At the HSE06 level, an Ir_Nb center in a sheet of Nb2PdTe6 (1 in 6) (remark: doubtful: it includes the strain energy of another functional's geometry) shows an energy of substitution of 1.58 eV.
At the r²SCAN level, a Bi_Hf center in Hf2N3Sc [P-3m1, No. 164] (1 in 8) shows a lattice parameter a of 3.234 Å, a c-axis length of 7.896 Å, a mean dopant–neighbour distance over the 6 closest atoms of 2.398 Å and a relative variation of the volume per atom of 3.627 %.